HgGaSbTe in R3m / r²SCAN / lattice constant a: 4.455 Å / lattice constant c: 22.31 Å / density: 6.751 g/cm³ / mean distance to the nearest neighbour: 2.685 Å
Cu2CoCrO4 in P-3m1, spins up-up-down / r²SCAN / largest spin moment on one atom: 2.425 μB / energy relative to the parallel start: 0.004 meV per Cr atom
CuScSeTe in R3m, on the lattice of CuGaSeTe / r²SCAN / mean distance to the nearest neighbour: 2.489 Å / mean distance from the Sc site to its 4 nearest neighbours: 2.599 Å
TaRu8 in I4/mmm, +1% uniaxial strain along [001] / r²SCAN / volume: 14 Å³ per atom
Au5Ni4 in C2/m, spins ferromagnetic / PBEsol (remark: doubtful) / net moment: 0.1 μB per atom
SrSn2Se3 in Immm, +1.2% uniaxial strain along [010] / r²SCAN / calculated smallest direct gap: 0.963 eV
S2I in C2/m / evGW0@r²SCAN / calculated smallest direct gap: 1.668 eV
ordered Ta0.25Nb0.75Pt2 in Immm / PBEsol / volume: 16 Å³ per atom
CuS2O7 in P-1 / AM05 (remark: doubtful: a missing or small moment may come from starting with too little spin, or none) / net moment: 0.0 μB per atom
Ru3CoAgAl4 in Fmm2, +2.4% biaxial strain in the (001) plane / r²SCAN / lattice constant a: 4.510 Å / lattice constant b: 13.41 Å / lattice constant c: 8.408 Å / density: 7.547 g/cm³ / mean distance to the nearest neighbour: 2.563 Å / shortest distance from Co to its first shell of neighbours: 2.593 Å
CdAl4Sb4Se in R3m, +2.4% uniaxial strain along [11-20] / TASK / hole mass (harmonic mean over directions): 0.271 m_e
Fe3Pt2Ni3 in R3m / EAM (force field) (remark: without LO-TO splitting) / top optical phonon: 289 cm⁻¹
LaCdIn2Al4 in P4/mmm, +1.5% uniaxial strain along [110] / HSE12s / density of states within about 0.2 eV of the Fermi level: 0.316 states/eV per atom
HfO2 in Pbcn, +0.75% uniaxial strain along [001] / evGW@r²SCAN / calculated band gap: 7.3 eV [measured: unstrained HfO2 (amorphous): band gap = 5.7 eV (electron energy loss spectroscopy)]
Sc2In2Al3N7 in Cm, -0.8% uniaxial strain along [010] / HSE06 / calculated smallest direct gap: 3.463 eV
Sc3Mn2PtGe3 in Amm2, spins alternating (010) planes / r²SCAN / calculated band gap: 0.0 eV